Simulation summary

r²SCAN+rVV10, from the elastic constants run on rubidium silver selenide (RbAg3Se2) (space group C2/m, no. 12) finished: polycrystalline longitudinal sound velocity = 2.96 km/s, polycrystalline transverse sound velocity = 1.50 km/s, Debye temperature (TD) derived from the elastic tensor = 170 K
r2SCAN run on TiTe (space group P4/nmm) finished: crystallographic density Dx = 4.77 g cm⁻³, energy above the convex hull of competing phases = 194 meV atom⁻¹, E_coh = 4.10 eV/atom, Fermi-level density of states = 0.25 per eV per atom